Calculated properties

compound & space group & method & minimum plasma energy over polarizations [eV] & ratio of the second-largest to the largest principal plasma energy & solar absorption efficiency of a flat surface [%] & visible light transmission (VLT) at 10 nm film thickness [%] & −ε1/ε2 at 633 nm & reflectivity at 633 nm [%] \\
\hline
Sr2LaGe3O9 & P-3m1 & r2SCAN+rVV10 & 3.61 & 1 & 54 & 98 & 0.00 & 4 \\